Calculated properties

Cs2Mo3O9(SeO3) in P63
functional: r2SCAN
minimum principal piezoelectric strain coefficient for a field along the polar axis: -2.9 pC/N
largest squared coupling factor of the thickness-shear mode: 12.0 %
max. clamped-film piezoelectric constant e31,f: 0.42 C/m2
highest thin-film figure of merit for energy harvesting (e31,f²/ε): 2.3 GPa

monoclinic KI3Cl2 in P21/m
functional: r2SCAN
E_form: -0.8 eV per atom